DFT results

Compound  Space group  Functional  Computed bandgap energy [eV]
RbMgAuSe2  Cmme  r²SCAN+rVV10  2.43
TiCrP  Pnma  r2SCAN meta-GGA  0.00